Simulation summary

the reaction H2O2* → 2 OH* on Rh(111) precovered with 2.5 Me-amd per nm² (1.57 nm² cell, Me-amd: N,N'-dimethylacetamidinate) was studied in r2SCAN+rVV10//rev-vdW-DF2 (remark: the same calculation in rev-vdW-DF2 missed its lab check on clean surfaces' barriers; the slab's lower magnetic state isn't used; the clean surface's value is doubtful; the clean surface's cell may differ in width), where its change in apparent activation energy relative to the clean surface, both measured from the gas phase equals -0.15 eV.